{"compound": "(101) surface of α-cristobalite SiO2 with 4.9 Q³ silanols/nm²", "system": "band of the bend of OH bonded to Hf and Si (mixed with the Si-O stretch of OH bonded to Si; one mode per cell) at the reacting site before the step O-Hf(OMe)3* + H2S → O-Hf(OMe)2(SH)* + MeOH (earlier: Hf(OMe)4 monomer binds at O-H and loses OMe as MeOH), simulation cell of 1.6 nm²", "method": "GGA-PBEsol", "remark": "not checked against measurements; rough, from few k-points", "infrared intensity (per cell, summed over both in-plane directions) [km/mol]": 140}
{"compound": "hydrogen-terminated silicon (100)-(2×1) with one hydrogen atom at each end of every dimer", "system": "band of the Si-B stretch of BH bonded to B and Si (mixed with the motion of the slab's own bonds; one mode per cell) at the reacting site after the step Si-H* + B2H6 → Si-B2H5* + H2, simulation cell of 1.2 nm²", "method": "GGA-PBEsol", "remark": "not checked against measurements; the product may have lower forms; rough, from few k-points", "infrared intensity (per cell, summed over both in-plane directions) [km/mol]": 46}
{"compound": "bare Ru(0001) surface", "system": "band of the skeletal bend at N bonded to two C and two Ru (mixed with the antisymmetric Ru-N stretch of N bonded to two C and two Ru; skeletal bend at Ru bonded to N and 9 Ru; the lower in wavenumber of 2 such; one mode per cell) at the reacting site before the step SiMe3* → SiMe2* + Me* (earlier: SiMe3(NMe2) dissociates at its bond to NMe2), simulation cell of 1.0 nm²", "method": "rev-vdW-DF2", "remark": "not checked against measurements", "infrared intensity (per cell, field normal to the surface) [km/mol]": 0.0}
{"compound": "a-Si3N4 with 4.3 NH2 sites/nm² and 4.3 NH sites/nm²", "system": "band of the N-H stretch of hydrogen-bonded NH bonded to two Si (one mode per cell) at the reacting site before the step N-H* + Hf(NMe2)4 → N-Hf(NMe2)3* + HNMe2, simulation cell of 1.2 nm²", "method": "r2SCAN+rVV10", "remark": "not checked against measurements; one small patch, and a learned potential made the glass", "infrared intensity (per cell, field normal to the surface) [km/mol]": 29}